First-principles data

We ran DFT (r2SCAN) on a palladium dopant on a germanium site (PdGe) in zinc-blende Ge0.5Si0.5 and found that its unpaired electrons (charge +1) is 1 and its local moment on the Pd atom (charge +1, in its PAW sphere) is 0.17 μB.

We ran PBE0-D3(BJ)/SMD//B3LYP-D4 on the aqueous cleavage of the Si-Cl bond of SiH(SiH3)2-Cl (a cluster model of silicon after a halogen's etch) by HF (3 further explicit waters, etchant at 1 mol/L, associative path) (remark: this method missed its lab check; in ωB97M-V/SMD it lies below a neighboring minimum, so is no barrier from that side) and found that its Gibbs energy of the second transition state relative to the separated reactants (H transfer, 25 °C) is 4.8 kJ/mol.

We ran r2SCAN+rVV10//rev-vdW-DF2 on Mo(PF3)6* dissociation to Mo(PF3)5* + PF3* on PF3-precovered Mo(110) (1.7 PF3 nm⁻²) (slab cell with a surface area of 1.75 nm²) (remark: the same calculation in rev-vdW-DF2 missed its lab check on clean surfaces' barriers; a lower path, on which other bonds change too, may exist; only an estimate, as no saddle converged) and found that its activation barrier from the adsorbed reactant is 1.14 eV and its energy of the transition state relative to the gas-phase reactant is 0.32 eV.

We ran r2SCAN+rVV10 on a single Sb adatom on monolayer MoSe2 (without surface reaction) (remark: this method missed its lab check) and found that its binding energy against the free atom (positive if bound) is 0.27 eV.

We ran LC-ωPBE-D3(BJ)/SMD//B3LYP-D4 on the aqueous reaction Si(OH)3-NH2 + HF2⁻ (Si–N scission, SiN_x cluster model) (1 extra explicit H2O, etchant concentration 1 mol/L, stepwise via adduct) (remark: this method missed its lab check; the change with temperature is unreliable; with so few waters the barrier may be far off; ωB97M-V's Si-N barriers are far below those from measured etch rates) and found that its log10 of the Eyring rate per bond in s⁻¹ (80 °C, 1 mol/L of etchant) is 3.0.

When Pd migration by the vacancy mechanism in Hf (space group P63/mmc) (on Hf's site, paired with a vacancy of Hf) is calculated with DFT (r2SCAN) (remark: not checked against measurements), the migration barrier (within the (001) plane) is 0.77 eV, the upper bound on the migration barrier (in all three dimensions) is 0.87 eV, the top of the highest hop in which the guest moves (above the lowest guest-vacancy pair) is 0.77 eV and the solute-vacancy binding energy (positive if they attract) is 0.09 eV.

When surface AlH(CH3)2 splitting into AlH(CH3) and CH3, all adsorbed, on Al/Ir-terminated IrAl(110) precovered with 2.9 CH2CHCH2 per nm² (slab cell with a surface area of 1.02 nm²) is calculated with harmonic transition-state theory on optB88-vdW//rev-vdW-DF2 (remark: the same calculation in rev-vdW-DF2 missed its lab check on clean surfaces' barriers; a bond is so stretched that an adsorbate may be little more than its pieces; the barrier may be far too high, as the path may not begin at the reactant's lowest pose), the log10 of the backward rate constant in s⁻¹ (300 °C, per site at unit coverages) is 1.1.

When an O atom (neighbours In at 2.12 Å (which has 6 O), In at 2.15 Å (3 O), In at 2.19 Å (6 O); 3.67 Å from the defect) at an O vacancy (charge 0; the missing O was bonded to 4 In; nearest metals In at 1.8 Å, In at 2.1 Å, In at 2.3 Å, In at 2.7 Å and Ga at 3.7 Å) in amorphous In-Ga oxide (In:Ga = 2:1) is calculated with HSE06 ΔSCF on r2SCAN geometries (remark: not checked against measurements; a learned potential made the glass), the core-level O 1s binding-energy shift (relative to its element's mean in the defect-free film) is -0.40 eV.

When the etch step (*O)3Si(CH3) + HCl(g) → (*O)2SiCl(CH3) + *OH (HCl breaking the Si-O back bond) on α-cristobalite SiO2(101) with 4.9 Si-CH3 per nm² (A_cell = 1.63 nm²) is calculated with r2SCAN+rVV10 (remark: this method missed its lab check on barriers), the activation barrier (from the adsorbed state) is 1.59 eV, the transition-state energy (relative to the separated reactants) is 1.27 eV and the reverse barrier is 0.64 eV.

When the reaction TiCpCl3* → TiCl3* + (Cp)* on Si-terminated C54-TiSi2(111) precovered with 7.3 CH3 per nm² (slab cell with a surface area of 1.36 nm²) is calculated with harmonic transition-state theory on RPBE//rev-vdW-DF2 (remark: the surface itself rearranges; the layer rearranges into a lower form than its reference; counts from the reactant's rearranged layer; the top may be too high, as its layer is in a higher form than the reactant's; may include a further rebuilding of the surface; only an estimate, as no saddle converged; may be too fast, as any rise to the separated fragments isn't counted; the reactant is unbound in this method, so this means little), the log10 of the forward rate constant in s⁻¹ (200 °C) is -25.1, the log10 of the forward rate constant in s⁻¹ (300 °C) is -18.1 and the log10 of the forward rate constant in s⁻¹ (400 °C) is -13.2.

We ran DFT (r2SCAN) on the CsCl-type NiAl Σ3 (111)[1-10] symmetric tilt boundary with Ag replacing Al (segregant areal density 3.52 nm^-2) and found that its shortest Ag-Ni distance is 2.68 Å, its shortest Ag-Al distance is 2.88 Å, its Bader charge of the Ag solute is -0.33 e and its expansion normal to the boundary, relative to the clean one is 0.05 Å.

We ran PBEsol ΔSCF on r2SCAN geometries on a complex of a magnesium dopant on a zirconium site and a scandium dopant on a zirconium site (MgZr–ScZr) in m-ZrO2 (charge -1, atom: O with 1 O at 1.49 Å, 1 Mg at 2.05 Å and 1 Zr at 2.23 Å, 2.0 Å from the defect) (remark: such values missed their lab check) and found that its core-level O 1s binding-energy shift (relative to the same site in the perfect crystal) is 1.87 eV and its core-level O 1s binding-energy shift (relative to the mean over O's sites in the perfect crystal) is 1.65 eV.

We ran DFT (r2SCAN) on interstitial H near the a-La2O3/a-HfO2 interface (z = 1.2 Å into a-La2O3 (z = 0 at interface 1), nearest bonded atoms 1 O at q = +1 and 3 La at q = -1, εF = ε_VBM of a-La2O3, μ set by molecular H2) (remark: one site in one model; not converged with the cell's size; not checked against measurements) and found that its formation energy (charge -1) is 2.16 eV.

We ran rev-vdW-DF2 on an ordered monolayer of C6H6O (R-OH → RO* + H*, R = phenyl, H* on a surface anion) on bare tetragonal SrTiO3(001), TiO2-ended (4.95 molecules/nm², 3 per cell) (remark: not checked against measurements) and found that its reaction energy per molecule (from the uncoated surface and the gas, negative if favourable) is -1.62 eV and its reaction energy per area (from the uncoated surface and the gas, negative if favourable) is -8.0 eV/nm².

We ran LAK ΔSCF on r2SCAN geometries on an O atom (neighbours Ga at 1.81 Å (which has 4 O), Ga at 1.82 Å (4 O), Ga at 1.92 Å (3 O); 3.01 Å from the defect) at an O vacancy (charge 0; the missing O was bonded to 3 Ga; nearest metals Ga at 1.6 Å, Ga at 1.6 Å, Ga at 2.7 Å, Ga at 3.1 Å and Ga at 3.6 Å) in glassy Ga2O3 (remark: not checked against measurements; a learned potential made the glass) and found that its core-level O 1s binding-energy shift (relative to its element's mean in the defect-free film) is -0.01 eV.

When a copper dopant on a magnesium site (CuMg) in ordered Mg0.75Cd0.25Te (space group No. 215) (atomically ordered alloy) is calculated with r2SCAN+rVV10 with HSE06 band edges (remark: such peaks were too low in GaN; this method missed its lab check on levels), the emission peak if radiative (electron capture at charge 0) is 1.62 eV.

When vacancies created by randomly removing Si atoms in V3Si (space group No. 223) (defects on 6.2 out of 100 sites in the crystal or 25% of silicon positions, ferromagnetic start, no atomic motion, orientational average, majority and minority spins conducting in parallel) is calculated with r2SCAN + Kubo-Greenwood on PBEsol geometries (remark: spin mixing could raise it; some moments ended antiparallel, which may not be the lowest order; many defects may have changed form on relaxing; this functional tends to overestimate metals' moments), the residual resistivity is 105 μΩ cm and the residual resistivity per defect concentration is 17 μΩ cm per % of sites.

We ran RPBE ΔSCF on r2SCAN+rVV10 geometries on an N atom (bonded to C and Mo, and to Cu of the surface) of intact adsorbed Mo(NtBu)2(NMe2)2 on adsorbate-free Cu(111) (coverage = 0.67/nm2) (remark: not checked against measurements) and found that its core-level N 1s binding-energy shift (relative to N bonded to C and Mo in gaseous Mo(NtBu)2(NMe2)2, after adding the adsorbate-free surface's work function) is 0.20 eV.

When a complex of a gallium dopant on a magnesium site and hydrogen in an interstitial position (Ga_Mg–H_i) in MgO (charge -2, atom: Ga with 1 H at 1.69 Å, 6 O at 2.32 to 2.46 Å and 7 Mg at 2.83 to 2.98 Å, part of the defect) is calculated with HSE06 ΔSCF on r2SCAN geometries (remark: such values missed their lab check, which had only other elements), the core-level Ga 2p binding-energy shift (relative to Ga on Mg's site at charge +1) is -3.67 eV.

We ran LDA on r2SCAN+rVV10 geometries on a self-standing TiO2(001) film of 6 cationic layers derived from the bulk brookite structure (hkl for a 9.2 × 5.4 × 5.1 Å cell, surface substitution of 1 × (2 N for 3 O) per 50 Å² cell per side) (remark: not checked against measurements) and found that its surface energy (mean of both faces, relative to the crystal and free NH3 and H2O at 0 K) is 2.68 J/m², its energy change from the bare film (per 3 O replaced by 2 N, taking up NH3 and giving off H2O, negative if favorable) is 4.198 eV and its magnitude of the difference between its faces' vacuum levels is 0.00 eV.

When helium in an interstitial position (He_i) in θ-Al2O3 (at the global minimum of its migration energy profile) is calculated with hybrid DFT (HSE06) (remark: not checked against measurements), the lowest principal value of the elastic dipole (positive if it expands the crystal) (charge 0) is 2.7 eV, the middle principal value of the elastic dipole (positive if it expands the crystal) (charge 0) is 5.1 eV and the highest principal value of the elastic dipole (positive if it expands the crystal) (charge 0) is 7.9 eV.

We ran ωB97M-V//ωB97X-D3(BJ) on gaseous TaCl2(OH)⁻ (doublet, rearranged, anion of: dichloro(hydroxo)tantalum) and found that its electronic energy of the quartet relative to the doublet is 0.26 eV.

We ran harmonic transition-state theory on rev-vdW-DF2 on adsorbed CH3CH2I → adsorbed CH2CH2I + adsorbed H on Ru(0001) bearing 1.9 adsorbed chd per nm² (1.59 nm² cell, chd: 1,3-cyclohexadiene) (remark: this method missed its lab check on clean surfaces' barriers; any barrier to entering the layer is left out; only an estimate, as no saddle converged; may be too fast, as any rise to the separated fragments isn't counted; a reactant or product has no intact minimum; further bonds break past the saddle) and found that its log10 of the reaction probability per collision from the gas (300 °C, if the layer doesn't block it) is -0.7.

We ran DD-r2SCAN on a phosphorus dopant on an aluminum site (PAl) in AlN (total magnetic moment 1 μB for q = -1 and 0 μB for q = -2) (remark: one charge is never the lowest (negative U); such values missed their lab check) and found that its emission width at 0 K (hole capture at charge -2) is 0.56 eV.